Calculated properties

At the r2SCAN+rVV10 shifted to the HSE06 gap level, C3H7CdCl2NO2 [No. 33] shows an E_onset (direct absorption, α = 1/μm) of 6.15 eV, a calculated absorption onset energy minus bandgap of 0.34 eV, an E_onset (direct absorption, α = 10/μm) of 6.40 eV, a direct absorption coefficient at 589 nm of 0.00 per μm and a theoretical maximum power conversion efficiency of a 0.5 μm thick solar cell from direct absorption of 0.0 %.
According to r2SCAN shifted to the HSE06 gap, lutetium scandate [No. 194] has an E_onset (direct absorption, α = 1/μm) of 5.72 eV, a calculated absorption onset energy minus bandgap of 0.93 eV, an E_onset (direct absorption, α = 10/μm) of 6.86 eV, a direct absorption coefficient at 589 nm of 0.00 per μm and a theoretical maximum power conversion efficiency of a 0.5 μm thick solar cell from direct absorption of 0.0 %.
According to r2SCAN shifted to the HSE06 gap, Li5Br4Cl [P3m1] has an E_onset (direct absorption, α = 1/μm) of 6.27 eV, a calculated absorption onset energy minus bandgap of 0.17 eV, an E_onset (direct absorption, α = 10/μm) of 6.99 eV, a direct absorption coefficient at 589 nm of 0.00 per μm and a theoretical maximum power conversion efficiency of a 0.5 μm thick solar cell from direct absorption of 0.0 %.
At the r2SCAN shifted to the HSE06 gap level, ordered Ba1.5Ca0.5SnO3 [No. 164] shows an E_onset (direct absorption, α = 1/μm) of 2.88 eV, a calculated absorption onset energy minus bandgap of 0.31 eV, an E_onset (direct absorption, α = 10/μm) of 2.96 eV, a direct absorption coefficient at 589 nm of 0.00 per μm and a theoretical maximum power conversion efficiency of a 0.5 μm thick solar cell from direct absorption of 5.3 %.
According to r2SCAN+rVV10 shifted to the HSE06 gap, C24H18N4O6PdS2 [No. 2] has an E_onset (direct absorption, α = 1/μm) of 4.29 eV, a calculated absorption onset energy minus bandgap of 0.00 eV, an E_onset (direct absorption, α = 10/μm) of 4.95 eV, a direct absorption coefficient at 589 nm of 0.00 per μm and a theoretical maximum power conversion efficiency of a 0.5 μm thick solar cell from direct absorption of 0.0 %.
At the r2SCAN+rVV10 shifted to the HSE06 gap level, C3H5LiO4 [P21/c] shows an E_onset (direct absorption, α = 1/μm) of 6.95 eV, a calculated absorption onset energy minus bandgap of 0.11 eV, an E_onset (direct absorption, α = 10/μm) of 7.10 eV, a direct absorption coefficient at 589 nm of 0.00 per μm and a theoretical maximum power conversion efficiency of a 0.5 μm thick solar cell from direct absorption of 0.0 %.
According to r2SCAN shifted to the HSE06 gap, BaB2Se4 [I4/m] has an E_onset (direct absorption, α = 1/μm) of 3.27 eV, a calculated absorption onset energy minus bandgap of 0.11 eV, an E_onset (direct absorption, α = 10/μm) of 3.68 eV, a direct absorption coefficient at 589 nm of 0.00 per μm and a theoretical maximum power conversion efficiency of a 0.5 μm thick solar cell from direct absorption of 2.3 %.
According to r2SCAN+rVV10 shifted to the HSE06 gap, Ba2(ClO2)4·7H2O [No. 15] has an E_onset (direct absorption, α = 1/μm) of 4.75 eV, a calculated absorption onset energy minus bandgap of 0.29 eV, an E_onset (direct absorption, α = 10/μm) of 7.15 eV, a direct absorption coefficient at 589 nm of 0.00 per μm and a theoretical maximum power conversion efficiency of a 0.5 μm thick solar cell from direct absorption of 0.0 %.
At the r2SCAN shifted to the HSE06 gap level, RaBPO5 [No. 154] shows an E_onset (direct absorption, α = 1/μm) of 8.48 eV, a calculated absorption onset energy minus bandgap of 1.36 eV, an E_onset (direct absorption, α = 10/μm) of 8.89 eV, a direct absorption coefficient at 589 nm of 0.00 per μm and a theoretical maximum power conversion efficiency of a 0.5 μm thick solar cell from direct absorption of 0.0 %.
At the r2SCAN+rVV10 shifted to the HSE06 gap level, NOTT-400 (C16H8O10Sc2) shows an E_onset (direct absorption, α = 1/μm) of 4.11 eV, a calculated absorption onset energy minus bandgap of 0.05 eV, an E_onset (direct absorption, α = 10/μm) of 4.37 eV, a direct absorption coefficient at 589 nm of 0.00 per μm and a theoretical maximum power conversion efficiency of a 0.5 μm thick solar cell from direct absorption of 0.0 %.
According to r2SCAN shifted to the HSE06 gap, RbGdW2O8 [No. 15] has an E_onset (direct absorption, α = 1/μm) of 5.31 eV, a calculated absorption onset energy minus bandgap of 0.11 eV, an E_onset (direct absorption, α = 10/μm) of 5.44 eV, a direct absorption coefficient at 589 nm of 0.00 per μm and a theoretical maximum power conversion efficiency of a 0.5 μm thick solar cell from direct absorption of 0.0 %.
According to r2SCAN+rVV10 shifted to the HSE06 gap, C6H6MnO6S [No. 62] has an E_onset (direct absorption, α = 1/μm) of 3.07 eV, a calculated absorption onset energy minus bandgap of 0.03 eV, an E_onset (direct absorption, α = 10/μm) of 3.30 eV, a direct absorption coefficient at 589 nm of 0.00 per μm and a theoretical maximum power conversion efficiency of a 0.5 μm thick solar cell from direct absorption of 3.7 %.